Simulation summary

formula	space group	method	remark	electron band mass [m₀]
triclinic CsYIn₂I₅Br	P1	DFT-PBEsol	doubtful	1.89
PbTi2O5	C2	r2SCAN+rVV10	doubtful	1.91
Na2CdSnSe4	I-4	optB88-vdW	-	0.22
monoclinic Mg₃PBr₃	Pm	DFT-r2SCAN	-	0.29
SrPdO3	P63mc	DFT-HSE06	-	1.81
BaSrLuBiO6	F-43m	OFR2	-	0.29
monoclinic Pb₄SSeTe₂	Pm	DFT-r2SCAN	doubtful	0.92
Sc3BiSe4Cl4	Cm	rVV10	-	0.94
RbKAuP	P21/m	BEEF-vdW	-	0.41
rhombohedral RbOsF₆	R3̄m	DFT-r2SCAN	-	5.50
Cd3Zn2S4Te	R3m	DFT-PBEsol	doubtful: the gap is so narrow that the bands may be inverted	0.10
monoclinic TlNaTeBr₄Cl₂	C2	HSE12	-	0.88